Simulation summary

crystal, space group, case, functional, remark, result
KTlS, No. 11, "(100) surface plane, 22.2 Å slab", HSE06, -, calculated band-gap energy 2.14 eV
2H-YCuO2, -, "(11-20) surface plane, 7.0 Å slab", HSE06, -, γ_surf 0.99 J m-2
La2RuCo3, No. 194, "Ir_Ru, 1 out of 6", AM05, -, DOS within ~0.4 eV of EF 1.377 states/eV per atom
ZrTi2SnSe8, No. 12, "neutral Vac_Se (next to 1 Sn, 1 Ti and 1 Zr), cell size N_atoms = 36", r2SCAN-L, -, DOS within ~0.4 eV of EF 0.187 states/eV per atom
8H-zinc sulphide, -, "I_S (site 4 of 4), x_I = 12.5%", HSE06, doubtful, total spin magnetic moment of the cell 0.250 Bohr magnetons; maximum atom-resolved spin moment 0.053 Bohr magnetons
Y2AuCuSi2, No. 187, "(11-20) surface plane, 6.3 Å slab", r²SCAN, -, workfunction 4.25 eV
Y4Ni2InSn4, No. 2, "neutral Vac_Y (16-fold site), 33 atoms per supercell, pure elements as reference", SOGGA11, doubtful: it includes the strain energy of another functional's geometry, ΔEf 3.11 eV
Zn3S2Te, No. 44, -, LDA, -, me* 0.11 mₑ
Cd3Zn2Se4Te, No. 44, "neutral Vac_Se (next to 3 Cd and 1 Zn), 30 atoms per supercell, pure elements as reference", r²SCAN, -, ΔEf 2.90 eV
Sn2GeTe3Se, No. 8, -, LDA, -, DOS within ~0.4 eV of EF 0.371 states/eV per atom; Voigt–Reuss–Hill shear modulus 15.88 GPa; E_Hill 41.90 GPa; max. Γ phonon freq. (computed cell) 187.8 1/cm; ΔH_mix relative to Sn2GeTe4 (C2/m) and Sn2GeSe4 (C2/m) 2.852 meV atom⁻¹; Poisson's ratio (Hill) 0.320
Fr2NaFeCl6, Fm-3m, "neutral Fe interstitial, 30-atom cell", r²SCAN, -, total spin magnetic moment of the cell 17 Bohr magnetons; maximum atom-resolved spin moment 3.900 Bohr magnetons
HfTi3Nb2N6, No. 123, "Zr_Hf, 1 out of 4", BEEF-vdW, doubtful: it includes the strain energy of another functional's geometry, substitution energy E_sub 0.13 eV